Calculated properties

When 2-butyne adsorbed on hydroxylated α-Al2O3(0001), with 15.3 bridging OH per nm² (associative (non-dissociative) adsorption at 0.73 nm⁻²) is calculated with rev-vdW-DF2//r2SCAN+rVV10 (remark: not checked against measurements), the adsorption energy, negative when adsorption is favourable is -0.49 eV. When CO adsorbed on dried amorphous SiO2, with strained, exposed Si and 1.4 free OH per nm² (coverage 0.69 per nm², intact) is calculated with HSE06-D3//r2SCAN+rVV10 (remark: the same calculation in r2SCAN+rVV10 missed its lab check; one small patch, and a learned potential made the glass; the surface is metastable, as it has a lower form; at best metastable, as a reacted form is lower in r2SCAN+rVV10), the adsorption energy, negative when adsorption is favourable is -0.29 eV. We ran RPBE-D3//r2SCAN+rVV10 on TiCl4 adsorbed on a free sheet of graphene (coverage 0.77 per nm², intact) (remark: not checked against measurements) and found that its adsorption energy, negative when adsorption is favourable is -0.41 eV. When SiF₄/r-SnO₂(110) (clean) (associative (non-dissociative) adsorption at 0.78 nm⁻²) is calculated with r2SCAN+rVV10 (remark: not checked against measurements; depends on the slab's thickness; at best metastable, as a reacted form is lower in r2SCAN+rVV10), the adsorption energy, negative when adsorption is favourable is -0.98 eV. When Ru(acac)3 adsorbed on Ru(0001) (acac: acetylacetonate) is calculated with r2SCAN+rVV10//rev-vdW-DF2 (remark: the same calculation in rev-vdW-DF2 missed its lab check; an adsorbed state has a lower form, perhaps behind a barrier), the surface binding energy of the adsorbate, Eb (negative if bound) is -3.80 eV and the formation energy w.r.t. Ru(s) + CH₄(g) + H₂O(g) + H₂(g) is 15.12 eV. We ran HSE06-D3//r2SCAN+rVV10 on GaEt3 adsorbed on chlorinated monoclinic HfO2(-111), with 2.3 terminal Cl and 6.9 bridging Cl per nm² (associative (non-dissociative) adsorption at 0.76 nm⁻²) (remark: not checked against measurements) and found that its adsorption energy, negative when adsorption is favourable is -0.87 eV. We ran HSE06-D3//r2SCAN+rVV10 on Mo(CO)₆ on Si(111) whose top Si atoms each carry one CH₃ (associative (non-dissociative) adsorption at 0.87 nm⁻²) (remark: not checked against measurements) and found that its adsorption energy, negative when adsorption is favourable is -0.37 eV. When hydroxylated wurtzite ZnO(0001) (5.6 bridging OH per nm²) with adsorbed ZrCl₄ (associative (non-dissociative) adsorption at 0.92 nm⁻²) is calculated with HSE06-D3//r2SCAN+rVV10 (remark: not checked against measurements; the slab has an unscreened polarization field; a bond of the surface opens), the adsorption energy, negative when adsorption is favourable is -4.25 eV. When N₂H₄ adsorbed on the clean m-ZrO₂(1̄11) surface (associative (non-dissociative) adsorption at 0.75 nm⁻²) is calculated with RPBE-D3//r2SCAN+rVV10, the adsorption energy, negative when adsorption is favourable is -1.61 eV. We ran HSE06-D3//r2SCAN+rVV10 on AlMe3 adsorbed on amorphous Si2N2O with 1.7 NH2, 3.4 OH and 3.4 NH per nm² (associative (non-dissociative) adsorption at 0.85 nm⁻²) (remark: not checked against measurements; one small patch, and a learned potential made the glass; counts from the monomer, though the vapour can be largely dimers; the surface is metastable, as it has a lower form) and found that its adsorption energy, negative when adsorption is favourable is -1.47 eV. We ran rev-vdW-DF2//r2SCAN+rVV10 on HfCp(NMe2)3 adsorbed on amorphous Si3N4 with 4.3 NH2 and 4.3 NH per nm² (coverage 0.86 per nm², intact) (remark: not checked against measurements; one small patch, and a learned potential made the glass; the surface is metastable, as it has a lower form) and found that its adsorption energy, negative when adsorption is favourable is -0.88 eV. When MoO2Cl2 adsorbed on Mo(110) precovered with 6.2 O per nm² (1.12 nm² cell) is calculated with r2SCAN+rVV10//rev-vdW-DF2 (remark: the same calculation in rev-vdW-DF2 missed its lab check on clean surfaces; the layer rearranges into a higher form than its reference, and a lower one may exist; an adsorbed state may be short-lived; it may split as it lands), the surface binding energy of the adsorbate, Eb (negative if bound) is -4.43 eV and the adsorption energy penalty vs. the clean surface (positive = weaker binding) is 1.14 eV. When AlCl adsorbed on Al/Sc-terminated Al3Sc(111) is calculated with r2SCAN+rVV10//rev-vdW-DF2 (remark: the same calculation in rev-vdW-DF2 missed its lab check), the surface binding energy of the adsorbate, Eb (negative if bound) is -2.52 eV and the formation energy relative to Al(s), HCl(g) and H₂(g) is -1.75 eV. We ran ωB97M-V//r2SCAN+rVV10 on Pt(MeCp)Me3 adsorbed on bare anatase TiO2(101) (coverage 0.86 per nm², intact) (remark: not checked against measurements) and found that its adsorption energy, negative when adsorption is favourable is -0.94 eV. We ran r2SCAN+rVV10//rev-vdW-DF2 on CH₃OH adsorbed on F-precovered Ir(111) with 13.6 F atoms per nm² (slab cell with a surface area of 1.03 nm²) (remark: the same calculation in rev-vdW-DF2 missed its lab check on clean surfaces) and found that its surface binding energy of the adsorbate, Eb (negative if bound) is -2.32 eV and its adsorption energy penalty vs. the clean surface (positive = weaker binding) is -1.42 eV. We ran vdW-DF2 on N adatom on clean Al(111) (coverage of 0.91 nm⁻²) (remark: the same calculation in r2SCAN+rVV10 missed its lab check) and found that its adsorption energy, negative when adsorption is favourable is -6.59 eV and its E_ads (vs. ½ N₂) is -1.47 eV. When Bi(NMe2)3 adsorbed on bare Cu(111) (associative (non-dissociative) adsorption at 0.67 nm⁻²) is calculated with vdW-DF2 (remark: the same calculation in r2SCAN+rVV10 missed its lab check; partly dissociated, with a bond stretched by over 18%; at best metastable, as a reacted form is lower in r2SCAN+rVV10), the adsorption energy, negative when adsorption is favourable is -1.30 eV. When HF adsorbed on a free monolayer of MoS2, with one top S in 16 missing (coverage 0.72 per nm², intact) is calculated with RPBE-D3//r2SCAN+rVV10 (remark: not checked against measurements), the adsorption energy, negative when adsorption is favourable is -0.24 eV. We ran RPBE-D3//r2SCAN+rVV10 on SiH4 adsorbed on bare monoclinic WO3(001) (coverage 0.92 per nm², intact) (remark: not checked against measurements; at best metastable, as a reacted form is lower in r2SCAN+rVV10) and found that its adsorption energy, negative when adsorption is favourable is -0.42 eV. We ran ωB97M-V//r2SCAN+rVV10 on NH3 adsorbed on bare zinc-blende ZnS(110) (associative (non-dissociative) adsorption at 0.82 nm⁻²) (remark: the same calculation in r2SCAN+rVV10 missed its lab check) and found that its adsorption energy, negative when adsorption is favourable is -1.28 eV. We ran HSE06-D3//r2SCAN+rVV10 on SiMe3(NMe2) adsorbed on bare Si0.5Ge0.5(100), with buckled dimers (p(2×2)) (coverage 0.82 per nm², intact) (remark: the same calculation in r2SCAN+rVV10 missed its lab check; one random arrangement of the alloy) and found that its adsorption energy, negative when adsorption is favourable is -1.80 eV. When H₂S on a Ge(100)-(2×1) slab whose dimer atoms each carry one H (associative (non-dissociative) adsorption at 0.78 nm⁻²) is calculated with RPA@PBEsol//r2SCAN+rVV10 (remark: not checked against measurements), the adsorption energy, negative when adsorption is favourable is -0.17 eV. We ran rev-vdW-DF2 on CH₃CN on the Al/Co-terminated (110) surface of CoAl (remark: this method missed its lab check) and found that its surface binding energy of the adsorbate, Eb (negative if bound) is -2.17 eV and its formation energy relative to CH₄(g), NH₃(g) and H₂(g) is 1.24 eV. When Ti(CH3)Cl3 adsorbed on Si-terminated C54-TiSi2(111) is calculated with rev-vdW-DF2 (remark: this method missed its lab check; some starts fell apart, so it may be short-lived), the surface binding energy of the adsorbate, Eb (negative if bound) is -1.11 eV and the formation energy w.r.t. Ti(s) + CH₄(g) + HCl(g) + H₂(g) is -4.04 eV. When a freestanding MoSe₂ monolayer with adsorbed AlCl₃ (associative (non-dissociative) adsorption at 0.66 nm⁻²) is calculated with r2SCAN+rVV10 (remark: not checked against measurements; counts from the monomer, though the vapour can be largely dimers), the adsorption energy, negative when adsorption is favourable is -0.78 eV. We ran r2SCAN+rVV10 on HfCp2Me2 adsorbed on 4H-SiC(0001), with one OH on each top Si atom (coverage 1.02 per nm², intact) (remark: not checked against measurements; an idealized termination) and found that its adsorption energy, negative when adsorption is favourable is -0.65 eV.